DFT (PBEsol) run on HgZnS₂ (space group R3m, no. 160), copper atom occupying a zinc lattice site (Cu(Zn)), 1 out of 7 finished: substitution energy = 1.53 eV
EAM (force field) run on (112̄0) NiAl₆ surface (space group R3̄m, no. 166), film thickness 4.2 Å finished: surface energy = 1.20 J/m²
DFT (PBE) run on BaCaF2Cl2 (space group Imma) (remark: doubtful) finished: hole mass (harmonic mean over directions) = 1.594 m_e
DFT-LDA run on Ge2N2O (space group Cmc21), (010) surface, 8.8 Å film (remark: doubtful: it includes the strain energy of another functional's geometry) finished: surface energy = 1.74 J/m²
HSE06@PBE run on (100) Al₃As₂Sb surface (space group Imm2, no. 44), film thickness 8.3 Å finished: computed band gap = 1.67 eV
rev-vdW-DF2 run on Sn₄S₃Se (space group Pm, no. 6), ultrathin sheet, 2-layer (remark: doubtful) finished: electron affinity = 3.66 eV
HSE06 hybrid DFT run on Al₂SeS (space group P6₃mc, no. 186), ultrathin sheet, 2-layer finished: computed band gap = 2.46 eV
r2SCAN meta-GGA run on MnFeNi (space group Pmmm), (110) surface, 6.0 Å film (remark: doubtful) finished: work function = 4.79 eV